Relaxed structures from a DFT study of interstitial H near the interface of SiO2 on relaxed Si0.5Ge0.5(001)

They can include metastable forms and reference structures, such as a clean host or a free molecule. Learned potentials proposed many of the starting structures, and made any amorphous part.

A periodic cell (Ge47H5O72Si89, charge -1), relaxed in r2SCAN:
213
Lattice="11.1006 0 0 0 11.1006 0 0.0499 0.6202 30.3851" pbc="T T T"
O 10.436 5.586 0.145
O 10.955 0.386 0.328
O 5.376 9.201 0.422
Ge 6.645 1.173 0.533
Ge 1.689 7.344 0.489
O 3.541 10.974 0.453
Si 4.703 4.805 0.692
Si 6.628 6.314 0.74
Si 0.97 1.494 0.788
Si 9.929 10.292 0.79
Si 9.534 4.473 0.91
Si 5.86 8.313 1.715
Si 2.71 0.339 1.821
Ge 5.626 2.948 1.914
Si 2.857 5.754 1.878
Ge 0.103 8.585 1.923
Si 8.238 0.171 2.046
Ge 10.985 3.053 2.105
Si 8.196 5.658 2.332
Ge 4.238 7.192 3.233
Ge 4.126 1.602 3.291
Si 1.463 4.394 3.31
Si 6.985 9.751 3.305
Si 1.53 9.911 3.3
Ge 9.733 7.189 3.352
Ge 9.603 1.583 3.455
Si 6.931 4.176 3.553
Ge 5.531 11.187 4.644
Ge 0.036 0.134 4.7
Si 2.787 2.999 4.713
Ge 0.034 5.725 4.719
Ge 5.508 5.684 4.745
Si 2.855 8.54 4.697
Si 8.37 8.53 4.772
Si 8.323 2.923 4.924
Ge 1.431 1.569 6.101
Si 4.112 4.337 6.15
Ge 1.461 7.131 6.096
Ge 6.992 7.081 6.112
Si 4.159 9.884 6.118
Si 9.727 9.89 6.138
Ge 6.929 1.461 6.157
Si 9.733 4.351 6.156
Ge 5.542 2.947 7.514
Ge 0.033 2.971 7.522
Si 2.759 5.695 7.52
Si 8.343 5.685 7.524
Ge 0.036 8.521 7.518
Ge 5.577 8.522 7.495
Si 2.787 11.24 7.497
Si 8.341 11.208 7.531
Ge 4.129 1.541 8.917
Ge 9.702 1.542 8.895
Si 1.42 4.331 8.918
Si 6.982 4.305 8.899
Ge 4.148 7.102 8.88
Ge 9.697 7.099 8.909
Si 1.441 9.882 8.913
Si 6.978 9.864 8.91
Si 8.35 2.948 10.285
Si 2.78 2.97 10.293
Ge 5.55 5.673 10.269
Ge 11.091 5.66 10.305
Si 2.798 8.5 10.29
Si 8.315 8.505 10.285
Ge 0.019 11.236 10.303
Ge 5.574 11.233 10.303
Si 9.675 9.86 11.649
Ge 1.429 1.578 11.704
Ge 6.998 1.563 11.703
Si 4.14 4.323 11.672
Si 9.687 4.288 11.702
Ge 1.432 7.061 11.677
Ge 6.951 7.09 11.675
Si 4.163 9.856 11.675
Si 8.296 5.654 13.039
Ge 11.062 8.468 13
Si 2.823 11.244 13.031
Ge 5.581 3.023 13.067
Ge 11.114 2.976 13.139
Si 2.764 5.623 13.094
Ge 5.528 8.476 13.1
Si 8.36 11.221 13.071
Si 1.376 9.872 14.285
Ge 4.221 1.558 14.424
Ge 9.697 6.986 14.414
Si 7.014 9.822 14.425
Ge 9.687 1.545 14.508
Si 6.917 4.426 14.514
Ge 4.066 7.053 14.495
Si 1.449 4.29 14.584
Si 2.608 8.5 15.73
Si 8.281 3.013 15.814
Si 8.381 8.442 15.778
Ge 0.081 11.195 15.811
Ge 5.663 11.212 15.794
Si 2.814 2.833 15.927
Ge 0.032 5.708 15.962
Ge 5.49 5.774 15.995
Ge 3.719 10.231 16.884
Si 2 0.834 17.047
Si 10.183 9.381 16.988
Si 7.066 1.525 17.135
Si 0.825 7.714 17.091
Si 6.945 7.267 17.248
Ge 9.799 4.123 17.329
Si 4.221 4.176 17.317
H 10.796 3.044 17.775
O 8.337 0.812 17.914
O 7.662 6.189 18.223
O 6.316 8.411 18.243
H 3.938 9.827 18.33
O 3.267 4.958 18.437
Si 5.463 2.527 18.503
O 9.793 9.823 18.529
O 1.806 0.716 18.682
O 1.089 7.564 18.718
O 4.287 1.481 18.924
Si 8.811 5.435 19.071
Si 8.836 10.985 19.145
O 0.881 5.099 19.559
O 9.866 6.558 19.597
Si 2.858 1.409 19.743
Si 2.361 4.476 19.708
Si 6.483 9.057 19.727
O 7.501 10.305 19.747
O 2.251 2.904 19.794
Si 0.37 6.614 19.819
O 6.215 3.019 19.855
O 9.63 0.775 20.23
O 5.051 9.58 20.26
O 8.116 4.739 20.36
O 7.046 7.94 20.775
Si 6.698 4.151 20.891
O 5.559 5.29 20.934
O 3.166 0.769 21.148
O 2.965 4.987 21.105
O 3.96 7.372 21.055
O 0.738 7.105 21.3
Si 4.28 8.899 21.532
O 0.848 0.744 21.624
Si 4.207 5.879 21.585
Si 10.38 0.475 21.657
O 10.05 10.008 21.931
O 2.955 9.604 22.004
O 6.902 3.469 22.327
Si 6.864 8.013 22.392
Si 2.24 11.096 22.398
O 5.444 8.746 22.696
O 9.636 1.327 22.822
Si 0.572 6.927 22.892
O 6.904 6.521 23.007
O 8.061 8.806 23.076
O 4.229 5.818 23.204
Si 9.605 9.197 23.236
O 11.051 5.483 23.275
H 1.3 10.42 23.355
O 10.602 7.971 23.454
O 3.148 0.688 23.646
O 1.977 7.089 23.656
Si 6.54 3.116 23.863
O 5.127 2.39 24.006
Si 9.237 2.008 24.217
O 9.758 3.515 24.199
O 7.635 2.06 24.4
Si 3.226 6.361 24.356
Si 10.117 5.029 24.508
Si 7.195 6.005 24.515
O 9.609 10.022 24.6
Si 4.011 1.455 24.719
O 6.58 4.518 24.697
O 8.795 5.939 24.692
O 2.759 5.105 25.249
O 3.973 7.432 25.304
O 9.847 1.281 25.533
O 3.07 2.498 25.538
O 6.57 7.069 25.579
Si 10.182 10.833 25.826
O 10.914 5.125 25.909
O 4.711 11.598 25.866
O 0.678 10.643 26.024
Si 3.158 3.92 26.257
Si 5.222 7.625 26.307
O 5.273 9.177 26.773
O 4.606 4.196 26.929
Si 4.515 10.579 27.106
O 9.487 10.259 27.187
O 2.929 10.324 27.336
Si 1.451 10.929 27.412
O 2.156 3.902 27.509
Si 10.627 5.057 27.483
O 5.018 6.718 27.641
O 1.37 1.406 27.705
O 9.121 5.569 27.824
O 10.811 3.54 28.065
Si 5.17 5.165 28.081
O 0.58 6.064 28.208
Si 1.19 2.888 28.278
O 6.712 4.709 28.268
Si 10.161 9.724 28.552
O 0.625 10.182 28.597
O 5.036 11.171 28.552
O 10.202 8.126 28.745
Si 7.986 5.403 28.957
Si 0.16 7.073 29.401
O 4.413 5.01 29.512
O 7.458 6.8 29.643
H 7.422 2.312 29.687
O 1.588 2.865 29.843
O 9.325 10.35 29.787
O 8.597 4.45 30.14
Si 5.057 11.276 30.182
H 2.775 8.967 30.373

A periodic cell (Ge47H5O72Si89, charge -1), relaxed in r2SCAN:
213
Lattice="11.1006 0 0 0 11.1006 0 0.0499 0.6202 30.3851" pbc="T T T"
O 10.624 5.401 0.188
O 10.996 0.407 0.293
O 5.402 9.207 0.409
O 3.563 10.976 0.448
Ge 6.67 1.172 0.526
Ge 1.763 7.318 0.509
Si 4.729 4.786 0.723
Si 6.649 6.309 0.749
Si 9.963 10.313 0.742
Si 0.996 1.527 0.771
Si 9.572 4.418 0.934
Si 5.881 8.316 1.703
Si 2.732 0.358 1.805
Ge 5.67 2.941 1.93
Si 2.899 5.74 1.915
Ge 0.14 8.592 1.886
Si 8.272 0.163 2.03
Ge 10.999 3.012 2.157
Si 8.242 5.663 2.321
Ge 4.275 7.194 3.245
Ge 4.156 1.601 3.29
Si 1.485 4.382 3.324
Ge 9.774 7.199 3.336
Si 7.016 9.748 3.292
Si 1.555 9.918 3.283
Ge 9.621 1.547 3.481
Si 6.983 4.179 3.553
Ge 5.563 11.185 4.638
Ge 0.067 0.115 4.71
Si 2.819 2.996 4.718
Ge 0.063 5.731 4.717
Ge 5.552 5.684 4.744
Si 2.882 8.547 4.689
Si 8.404 8.53 4.762
Si 8.355 2.919 4.932
Ge 1.462 1.564 6.1
Si 4.148 4.34 6.145
Ge 1.492 7.136 6.093
Ge 7.029 7.084 6.11
Si 4.189 9.886 6.113
Si 9.755 9.882 6.143
Ge 6.955 1.462 6.159
Si 9.765 4.354 6.156
Ge 0.069 2.974 7.519
Ge 5.572 2.952 7.514
Si 2.795 5.699 7.513
Si 8.375 5.688 7.524
Ge 0.066 8.52 7.521
Ge 5.61 8.525 7.49
Si 2.819 11.241 7.496
Si 8.372 11.21 7.53
Ge 4.159 1.547 8.914
Ge 9.736 1.547 8.892
Si 1.457 4.335 8.912
Si 7.012 4.312 8.897
Ge 4.179 7.107 8.878
Ge 9.727 7.102 8.909
Si 1.472 9.886 8.912
Si 7.008 9.869 8.909
Si 2.815 2.976 10.291
Si 8.383 2.955 10.278
Ge 0.026 5.665 10.296
Ge 5.583 5.683 10.27
Si 2.827 8.504 10.288
Si 8.347 8.512 10.284
Ge 0.054 11.244 10.305
Ge 5.604 11.243 10.298
Si 9.708 9.868 11.649
Ge 1.469 1.586 11.707
Ge 7.031 1.573 11.696
Si 4.171 4.333 11.671
Si 9.722 4.299 11.688
Ge 1.456 7.069 11.675
Ge 6.983 7.103 11.678
Si 4.192 9.867 11.665
Si 8.345 5.669 13.029
Ge 11.086 8.472 13.007
Si 2.86 11.244 13.035
Ge 0.046 2.993 13.125
Ge 5.621 3.038 13.06
Si 2.791 5.635 13.088
Ge 5.556 8.5 13.094
Si 8.391 11.232 13.066
Si 1.407 9.869 14.29
Ge 4.273 1.562 14.414
Ge 9.72 6.997 14.436
Si 7.044 9.842 14.427
Ge 9.724 1.562 14.489
Si 6.97 4.444 14.496
Ge 4.089 7.077 14.477
Si 1.464 4.312 14.576
Si 2.636 8.503 15.749
Si 8.335 3.033 15.801
Si 8.387 8.458 15.795
Ge 0.094 11.198 15.799
Ge 5.726 11.241 15.818
Si 2.834 2.834 15.877
Ge 5.556 5.827 15.944
Ge 0.068 5.737 15.992
Ge 3.773 10.235 16.875
Si 2.03 0.822 16.994
Si 10.19 9.398 16.989
Si 0.848 7.755 17.141
Si 7.141 1.573 17.16
Si 4.246 4.238 17.18
Ge 9.825 4.143 17.337
Si 6.944 7.323 17.303
H 10.808 3.056 17.792
O 8.389 0.927 18.042
O 3.299 5.138 18.217
O 7.653 6.189 18.215
H 3.972 9.852 18.332
Si 5.488 2.63 18.415
O 6.349 8.427 18.366
O 9.764 9.832 18.522
O 1.865 0.707 18.654
O 1.069 7.661 18.789
O 4.377 1.499 18.852
Si 8.805 5.45 19.07
Si 8.868 11.001 19.201
O 2.298 3.028 19.411
O 0.896 5.152 19.352
Si 2.405 4.609 19.471
Si 2.915 1.563 19.556
O 9.859 6.58 19.576
O 6.109 3.213 19.785
Si 0.359 6.61 19.812
Si 6.481 9.118 19.842
O 7.506 10.371 19.802
O 9.777 0.668 20.312
O 8.102 4.782 20.367
O 5.034 9.633 20.357
Si 6.645 4.27 20.871
O 3.025 5.005 20.88
O 7.062 8.069 20.947
O 5.573 5.461 20.997
O 3.087 1.183 21.097
O 3.865 7.457 21.061
O 0.732 6.838 21.351
Si 4.133 5.942 21.58
Si 4.213 8.934 21.619
Si 10.341 11.387 21.794
O 2.917 9.841 21.931
O 10.003 9.82 21.959
O 0.828 11.548 22.053
O 6.828 3.466 22.246
Si 2.427 11.352 22.243
Si 6.794 8.136 22.559
O 5.364 8.863 22.784
O 9.534 1.166 22.88
Si 0.254 6.586 22.889
O 6.865 6.635 23.134
O 10.009 7.468 23.059
O 10.765 5.095 23.188
O 3.989 5.786 23.156
Si 9.507 8.962 23.228
O 7.901 9.036 23.309
H 3.289 7.956 23.499
O 2.937 0.681 23.714
O 5.058 2.182 23.79
Si 6.383 3.09 23.751
O 1.398 6.899 23.931
Si 9.095 1.799 24.303
Si 3.046 6.673 24.264
O 7.535 2.146 24.357
O 9.924 3.132 24.587
O 6.205 4.479 24.569
Si 10 4.734 24.568
Si 7.015 5.889 24.567
O 10.118 9.523 24.588
Si 3.944 1.47 24.721
O 8.565 5.465 24.728
O 2.712 5.228 25.173
O 9.376 0.765 25.503
O 3.142 2.624 25.487
O 3.844 7.351 25.584
O 6.48 6.936 25.691
Si 10.177 10.518 25.822
O 4.615 11.577 25.838
O 10.836 5.167 25.879
O 0.647 10.802 26.07
Si 3.15 4.098 26.172
Si 5.157 7.588 26.433
O 5.285 9.183 26.792
O 4.583 4.353 26.918
O 9.527 9.844 27.147
Si 4.488 10.56 27.106
O 2.903 10.306 27.352
O 2.17 3.935 27.454
Si 10.63 5.074 27.462
Si 1.445 10.959 27.463
O 1.45 1.42 27.821
O 9.129 5.569 27.853
O 5.081 6.796 27.861
O 10.839 3.552 28.032
Si 5.165 5.202 28.141
O 0.591 6.091 28.165
Si 1.236 2.945 28.274
O 6.704 4.697 28.318
O 5.024 11.19 28.535
Si 10.176 9.603 28.599
O 0.615 10.136 28.592
Si 7.995 5.388 28.979
O 10.213 8.056 29.01
Si 0.246 6.985 29.465
O 4.407 4.955 29.565
H 7.446 2.319 29.685
O 7.5 6.793 29.671
O 9.336 10.396 29.734
O 1.587 2.973 29.859
O 8.619 4.435 30.16
Si 5.074 11.28 30.164
H 2.842 8.936 30.373

A periodic cell (Ge47H5O72Si89, charge -1), relaxed in r2SCAN:
213
Lattice="11.1006 0 0 0 11.1006 0 0.0499 0.6202 30.3851" pbc="T T T"
O 10.456 5.858 0.093
H 2.78 8.352 0.223
O 10.901 0.359 0.349
O 5.387 9.233 0.417
O 3.541 11.013 0.435
Ge 6.654 1.188 0.518
Ge 1.668 7.316 0.509
Si 0.919 1.485 0.745
Si 4.661 4.829 0.728
Si 6.616 6.321 0.704
Si 9.651 4.672 0.799
Si 9.912 10.235 0.817
Si 5.863 8.324 1.699
Si 2.688 0.365 1.794
Ge 5.632 2.966 1.901
Si 2.848 5.788 1.935
Ge 0.118 8.568 1.945
Si 8.235 0.177 2.043
Ge 11.004 3.139 2.019
Si 8.224 5.691 2.278
Ge 4.254 7.218 3.243
Ge 4.119 1.623 3.269
Si 1.475 4.398 3.318
Si 6.98 9.767 3.302
Si 1.525 9.936 3.289
Ge 9.623 1.648 3.386
Ge 9.722 7.218 3.357
Si 6.963 4.212 3.513
Ge 5.524 0.107 4.627
Ge 0.045 0.192 4.663
Si 2.801 3.017 4.714
Ge 0.032 5.742 4.705
Ge 5.544 5.716 4.728
Si 2.866 8.578 4.686
Si 8.373 8.561 4.776
Si 8.343 2.954 4.889
Ge 6.946 1.49 6.122
Ge 1.442 1.593 6.094
Si 4.139 4.368 6.128
Si 9.743 4.375 6.147
Ge 7.009 7.107 6.115
Ge 1.471 7.155 6.072
Si 4.165 9.912 6.115
Si 9.742 9.938 6.109
Si 2.796 0.167 7.491
Ge 0.05 3.001 7.511
Ge 5.566 2.977 7.49
Si 2.779 5.725 7.497
Si 8.361 5.712 7.519
Ge 0.052 8.56 7.488
Ge 5.59 8.55 7.486
Si 8.355 11.242 7.51
Ge 4.15 1.576 8.894
Ge 9.718 1.572 8.881
Si 6.999 4.333 8.887
Si 1.442 4.362 8.9
Ge 4.16 7.132 8.868
Ge 9.718 7.137 8.887
Si 1.454 9.908 8.9
Si 6.996 9.896 8.894
Si 2.805 3.003 10.276
Si 8.37 2.978 10.27
Ge 5.566 5.704 10.255
Ge 11.112 5.697 10.281
Si 2.812 8.53 10.279
Si 8.335 8.537 10.269
Ge 0.037 11.266 10.291
Ge 5.591 11.269 10.281
Si 9.694 9.89 11.637
Ge 1.459 1.607 11.687
Ge 7.017 1.594 11.685
Si 9.709 4.323 11.677
Si 4.16 4.355 11.662
Ge 1.448 7.089 11.661
Ge 6.973 7.119 11.659
Si 4.182 9.894 11.653
Si 8.321 5.68 13.024
Ge 11.08 8.493 12.986
Si 2.852 11.274 13.024
Ge 0.042 3.016 13.109
Ge 5.61 3.059 13.054
Si 2.782 5.657 13.078
Ge 5.548 8.517 13.073
Si 8.377 11.252 13.054
Si 1.399 9.893 14.266
Ge 4.264 1.593 14.419
Ge 9.717 7.01 14.404
Si 7.033 9.852 14.409
Ge 9.713 1.587 14.469
Si 6.948 4.455 14.509
Ge 4.084 7.099 14.464
Si 1.463 4.328 14.566
Si 2.63 8.527 15.724
Si 8.328 3.04 15.806
Si 8.388 8.463 15.759
Ge 0.086 11.222 15.77
Ge 5.715 11.247 15.805
Si 2.834 2.874 15.899
Ge 0.057 5.747 15.965
Ge 5.519 5.842 15.96
Si 10.193 9.405 16.94
Ge 3.752 10.261 16.861
Si 2.012 0.852 16.971
Si 7.133 1.562 17.149
Si 0.839 7.761 17.091
Ge 9.822 4.167 17.333
Si 4.227 4.269 17.256
Si 6.96 7.316 17.262
H 10.814 3.096 17.809
O 8.358 0.908 18.062
O 7.64 6.201 18.227
O 6.379 8.457 18.304
H 3.944 9.882 18.323
Si 5.503 2.635 18.417
O 3.274 5.078 18.374
O 9.784 9.818 18.488
O 1.826 0.743 18.633
O 1.054 7.669 18.743
O 4.323 1.566 18.827
Si 8.803 5.467 19.073
Si 8.904 10.982 19.186
O 0.87 5.207 19.534
Si 2.881 1.554 19.56
O 2.209 3.006 19.619
Si 2.349 4.587 19.617
O 9.83 6.618 19.603
O 6.204 3.084 19.811
Si 0.33 6.706 19.828
Si 6.546 9.079 19.793
O 7.584 10.312 19.85
O 9.853 0.645 20.27
O 5.098 9.603 20.328
O 8.107 4.782 20.377
Si 6.681 4.19 20.875
O 5.534 5.33 20.916
O 7.052 7.945 20.855
O 3.146 1.023 21.046
O 2.952 4.995 21.049
O 3.899 7.396 21.101
O 0.666 7.17 21.332
Si 4.176 5.878 21.586
Si 4.313 8.889 21.565
Si 10.399 11.376 21.758
O 3.012 9.714 22.014
O 9.885 9.867 21.994
O 0.9 11.376 22.022
Si 2.498 11.242 22.227
O 6.847 3.448 22.286
Si 6.823 7.925 22.465
O 9.725 1.267 22.821
O 5.419 8.71 22.758
Si 0.549 6.93 22.928
O 6.786 6.417 23.021
O 4.173 5.763 23.196
O 11.037 5.483 23.281
O 8.009 8.625 23.255
Si 9.524 9.103 23.364
O 1.986 7.103 23.627
O 10.635 7.981 23.587
O 3.04 0.631 23.665
Si 6.525 3.019 23.811
O 5.142 2.204 23.906
O 9.735 3.482 24.09
Si 9.26 1.969 24.195
O 7.65 1.972 24.306
Si 3.198 6.339 24.364
Si 10.081 4.984 24.491
Si 7.132 5.896 24.528
O 8.736 5.867 24.616
O 9.514 10.047 24.636
Si 3.996 1.407 24.726
O 6.53 4.392 24.691
O 2.699 5.099 25.245
O 3.971 7.401 25.292
O 3.096 2.523 25.442
O 9.876 1.283 25.52
O 6.529 6.954 25.6
O 10.828 5.033 25.904
Si 10.133 10.826 25.877
O 4.623 11.514 25.851
O 0.622 10.527 26.009
Si 3.093 3.908 26.256
Si 5.2 7.564 26.334
O 5.282 9.127 26.758
O 4.511 4.188 26.977
Si 4.468 10.493 27.119
O 9.416 10.329 27.235
O 2.893 10.171 27.304
O 2.027 3.804 27.424
Si 1.421 10.8 27.404
Si 10.45 4.821 27.468
O 1.448 1.293 27.598
O 8.922 5.357 27.665
O 4.976 6.681 27.667
O 10.664 3.239 27.864
H 1.338 7.682 28.094
Si 1.087 2.747 28.177
Si 5.074 5.135 28.158
O 6.586 4.625 28.411
O 0.348 5.634 28.387
O 4.982 11.142 28.529
O 10.137 8.065 28.573
Si 10.101 9.658 28.556
O 0.554 10.18 28.615
Si 7.926 5.36 28.941
Si 0.336 7.122 29.099
O 4.273 5.035 29.562
O 7.407 6.784 29.583
H 7.46 2.332 29.69
O 1.475 2.777 29.738
O 9.3 10.242 29.835
O 8.699 4.52 30.105
Si 5.049 11.294 30.167

A periodic cell (Ge47H5O72Si89, net moment 1 μB), relaxed in r2SCAN:
213
Lattice="11.1006 0 0 0 11.1006 0 0.0499 0.6202 30.3851" pbc="T T T"
O 10.574 5.643 0.002
O 10.966 0.397 0.292
O 5.389 9.219 0.405
O 3.545 11.002 0.42
Ge 6.651 1.187 0.507
Si 4.697 4.799 0.707
Si 6.625 6.316 0.694
Si 0.975 1.503 0.798
Si 9.638 4.568 0.82
Si 9.905 10.336 0.754
Ge 2.077 7.727 1.129
Si 5.877 8.322 1.693
Si 2.722 0.336 1.808
Ge 5.644 2.95 1.904
Ge 0.006 8.638 1.95
Si 8.238 0.205 2.033
Si 2.929 5.712 1.981
Ge 11.003 3.101 2.079
Si 8.242 5.681 2.256
Ge 4.141 1.603 3.28
Si 1.478 4.385 3.346
Ge 4.311 7.199 3.273
Si 7.006 9.761 3.287
Si 1.55 9.908 3.275
Ge 9.626 1.617 3.433
Ge 9.722 7.188 3.374
Si 6.998 4.185 3.508
Ge 5.552 0.094 4.631
Ge 0.07 0.172 4.679
Si 2.82 3 4.724
Ge 0.055 5.741 4.73
Si 2.879 8.549 4.681
Ge 5.605 5.681 4.75
Si 8.385 8.556 4.778
Si 8.355 2.94 4.907
Ge 6.955 1.479 6.137
Ge 1.454 1.587 6.106
Si 4.163 4.351 6.132
Ge 7.036 7.1 6.131
Ge 1.492 7.153 6.092
Si 4.175 9.897 6.107
Si 9.757 9.926 6.118
Si 9.754 4.366 6.157
Si 2.811 0.155 7.491
Ge 0.062 2.992 7.52
Ge 5.573 2.961 7.503
Si 2.799 5.709 7.499
Si 8.38 5.706 7.533
Ge 5.598 8.539 7.487
Ge 0.06 8.55 7.501
Si 8.367 11.228 7.515
Ge 4.159 1.558 8.902
Ge 9.729 1.559 8.883
Si 7.009 4.322 8.89
Si 1.458 4.352 8.904
Ge 4.173 7.119 8.871
Ge 9.735 7.124 8.901
Si 1.466 9.9 8.902
Si 7.005 9.885 8.895
Si 2.814 2.989 10.278
Si 8.378 2.964 10.269
Ge 0.028 5.683 10.287
Ge 5.576 5.692 10.258
Si 2.82 8.518 10.278
Si 8.344 8.526 10.27
Ge 0.047 11.255 10.293
Ge 5.601 11.254 10.286
Si 9.701 9.88 11.638
Ge 1.465 1.598 11.689
Ge 7.024 1.584 11.687
Si 4.167 4.344 11.662
Si 9.717 4.309 11.674
Ge 1.458 7.08 11.666
Ge 6.98 7.11 11.659
Si 4.188 9.88 11.653
Si 8.328 5.667 13.015
Ge 11.083 8.481 12.988
Si 2.856 11.262 13.021
Ge 0.044 3.003 13.108
Ge 5.615 3.048 13.053
Si 2.788 5.645 13.079
Ge 5.551 8.505 13.071
Si 8.383 11.242 13.054
Si 1.403 9.884 14.265
Ge 4.265 1.58 14.413
Ge 9.718 6.992 14.4
Si 7.034 9.841 14.403
Ge 9.716 1.577 14.472
Si 6.954 4.449 14.503
Ge 4.09 7.088 14.463
Si 1.463 4.316 14.563
Si 8.382 8.445 15.749
Si 2.635 8.516 15.719
Si 8.329 3.036 15.801
Ge 0.086 11.21 15.77
Ge 5.714 11.236 15.797
Si 2.83 2.859 15.889
Ge 0.059 5.733 15.964
Ge 5.525 5.832 15.956
Si 10.19 9.383 16.921
Ge 3.754 10.25 16.859
Si 2.013 0.839 16.971
Si 7.13 1.555 17.133
Si 0.843 7.75 17.082
Si 4.225 4.255 17.236
Ge 9.82 4.157 17.336
Si 6.957 7.308 17.269
H 10.81 3.084 17.811
O 8.367 0.893 18.024
O 7.637 6.195 18.235
O 6.372 8.448 18.312
H 3.948 9.87 18.32
Si 5.497 2.627 18.404
O 3.279 5.077 18.351
O 9.756 9.778 18.465
O 1.831 0.736 18.633
O 1.053 7.668 18.735
O 4.331 1.552 18.84
Si 8.803 5.461 19.077
Si 8.897 10.963 19.149
O 0.873 5.201 19.513
Si 2.882 1.553 19.558
O 2.217 3.007 19.599
Si 2.356 4.588 19.594
O 9.832 6.61 19.606
O 6.189 3.121 19.786
Si 0.332 6.698 19.815
Si 6.536 9.092 19.792
O 7.567 10.332 19.83
O 9.871 0.612 20.22
O 5.088 9.615 20.332
O 8.108 4.784 20.388
Si 6.66 4.22 20.854
O 5.541 5.387 20.89
O 7.059 7.984 20.872
O 2.96 5.002 21.025
O 3.122 1.038 21.056
O 3.874 7.421 21.114
O 0.679 7.146 21.325
Si 4.172 5.898 21.565
Si 4.299 8.911 21.571
Si 10.381 11.331 21.712
O 9.922 9.8 21.935
O 2.997 9.734 22.028
O 0.869 11.397 22.043
Si 2.471 11.258 22.232
O 6.759 3.475 22.273
Si 6.821 7.972 22.479
O 9.6 1.169 22.752
O 5.404 8.734 22.769
Si 0.536 6.89 22.91
O 6.798 6.458 23.029
O 4.172 5.761 23.178
O 11.035 5.432 23.251
O 7.996 8.691 23.282
Si 9.542 9.09 23.329
O 1.957 7.068 23.645
O 10.591 7.912 23.568
O 3.002 0.648 23.678
Si 6.449 3.052 23.795
O 9.538 3.477 23.813
O 5.028 2.312 23.938
Si 9.133 1.954 24.07
O 7.53 1.939 24.254
Si 3.189 6.305 24.348
Si 10.005 4.893 24.371
Si 7.133 5.916 24.523
O 8.742 5.87 24.626
O 9.643 10.065 24.578
Si 3.949 1.421 24.744
O 6.53 4.415 24.691
O 2.692 5.047 25.217
O 3.949 7.356 25.303
O 9.8 1.364 25.428
O 3.018 2.458 25.553
O 6.532 6.967 25.608
O 10.718 4.678 25.793
Si 10.158 10.93 25.8
O 4.648 11.521 25.826
O 0.658 10.748 25.984
Si 3.074 3.894 26.269
Si 5.187 7.554 26.326
O 5.238 9.119 26.754
O 4.51 4.173 26.959
Si 4.476 10.516 27.101
O 9.443 10.392 27.155
O 2.885 10.261 27.299
Si 10.433 4.84 27.363
Si 1.426 10.911 27.405
O 2.036 3.889 27.481
O 8.929 5.373 27.677
O 4.971 6.671 27.667
O 1.405 1.371 27.769
O 0.331 5.994 27.89
O 10.724 3.416 28.107
Si 5.069 5.121 28.138
Si 1.141 2.854 28.312
O 6.583 4.606 28.39
Si 10.086 9.74 28.492
O 0.569 10.125 28.531
O 5.003 11.141 28.518
O 10.038 8.129 28.568
Si 7.91 5.333 28.935
Si 0.052 7.05 29.072
H 1.328 7.696 29.351
O 4.281 5.013 29.549
O 7.433 6.768 29.576
H 7.452 2.318 29.671
O 9.306 10.353 29.762
O 1.586 2.894 29.855
O 8.673 4.487 30.104
Si 5.057 11.286 30.157
H 2.804 8.94 30.276
